Simulation summary

Formula, System, Functional, Remark, Result
a free-standing (111) film of 5 cation layers cut from polar orthorhombic (Pca21) HfO2, "polar axis c, with 3 HCl taken up on each face per 45 Å² cell", r²SCAN+rVV10, not checked against measurements, "polar displacement at the film center normalized to the bulk value (along the bulk polar direction) 76 %; in-plane cation–anion polar displacement magnitude δ∥ at the film center 0.216 Å; polar shift of the cation sublattice against the anion sublattice at the slab center, toward the positive face 0.072 Å"
"free-standing ZrO2 slab (parent phase: polar orthorhombic Pca21, orientation: (010), cation layers: 4)", "bulk P along [001], H2O surface density of 2 per 27 Å² on each of the two faces", r²SCAN+rVV10, not checked against measurements; it may have no barrier to the lower form; only metastable, "polar displacement at the film center normalized to the bulk value (along the bulk polar direction) 107 %; in-plane cation–anion polar displacement magnitude δ∥ at the film center 0.309 Å; abs. OOP polar displacement, cations vs. anions, film center 0.000 Å"
"free-standing Hf0.5Zr0.5O2 slab (parent phase: polar orthorhombic Pca21, orientation: (010), cation layers: 6)", "[001] polar axis, Hf and Zr on alternating atomic planes, HCl adsorbed on both surfaces at 2 per 27 Å² each", r²SCAN+rVV10, not checked against measurements, "polar displacement at the film center normalized to the bulk value (along the bulk polar direction) 109 %; in-plane cation–anion polar displacement magnitude δ∥ at the film center 0.313 Å; abs. OOP polar displacement, cations vs. anions, film center 0.000 Å"